Computed values

## polar orthorhombic (Pca21) HfO2 with Al on 12.5% of the cation sites and Nb on 12.5% of the cation sites, stress-free, one quasi-random Hf24Al4Nb4O64 cell
PBEsol results
remark: not checked against measurements
lattice parameter a: 5.270 Å
b: 4.942 Å
unit-cell parameter c: 5.007 Å

## B-doped wurtzite Al0.75Sc0.25N with B on 8.33% of cation sites, (0001)-oriented film at 0% biaxial strain, single Al32Sc12B4N48 special quasirandom structure
PBEsol results
remark: not checked against measurements
lattice parameter a: 3.211 Å
unit-cell parameter c: 4.950 Å

## rutile-type TiO2 with 2 substitutional Al on the Ti sublattice and 1 vacancy on the O sublattice per 16-formula-unit cell, most energetically favorable configuration examined, (001) film with -2% biaxial misfit strain, symmetry Cm, ideal rutile parent-cell axes a ≤ b
PBEsol results
remark: not checked against measurements; the rutile cell can't hold a distortion that may lower it
lattice parameter a: 4.488 Å
lattice constant b: 4.488 Å
c-axis length: 2.972 Å
volume per formula unit: 29.93 Å3
max. cell-angle deviation from 90°: 1.1 deg

## wz-AlN:Ca,Si with 12.5% Ca and 12.5% Si as percentages of all cation sites, fully relaxed, single Al36Ca6Si6N48 SQS
LDA results
remark: not checked against measurements
lattice parameter a: 3.147 Å
unit-cell parameter c: 5.010 Å

## rutile-phase TiO2, (100) film strained 50% of the way to the lattice of SnO2, space group Pnn2, the ideal rutile cell's axes
LDA results
remark: not checked against measurements
lattice parameter a: 4.403 Å
lattice constant b: 4.638 Å
c-axis length: 3.055 Å
volume per formula unit: 31.20 Å3

## wurtzite AlN with Zr on 18.8% of the cation sites and compensating vacancies on 6.25% of the cation sites, stress-free, one quasi-random Al36Zr9N48 cell
HSE06 results
remark: not checked against measurements
lattice parameter a: 3.224 Å
unit-cell parameter c: 4.953 Å

## Pca2₁ Hf0.5Zr0.5O2, (011)-oriented film at +3% biaxial strain, single Hf16Zr16O64 special quasirandom structure
PBEsol results
remark: not checked against measurements
lattice parameter a: 5.400 Å
b: 5.046 Å
unit-cell parameter c: 5.086 Å

## polar orthorhombic (Pca21) Hf0.5Zr0.5O2 with N on 1.56% of the anion sites and F on 1.56% of the anion sites, fully relaxed, single Hf16Zr16O62NF SQS
r2SCAN+rVV10 results
remark: not checked against measurements
lattice parameter a: 5.251 Å
b: 5.044 Å
unit-cell parameter c: 5.071 Å